SiGe3 in R-3m
functional: r2SCAN meta-GGA
formation energy per atom: 0.01 eV atom⁻¹

ScPt6Al in P4/mmm
functional: HSE06 hybrid DFT
formation energy per atom: -1.03 eV atom⁻¹

SrRhNiGa2 in I-4m2
functional: r2SCAN meta-GGA
formation energy per atom: -0.57 eV atom⁻¹

Sn2Ge9Si in P3m1
functional: optB88-vdW
formation energy per atom: 0.05 eV atom⁻¹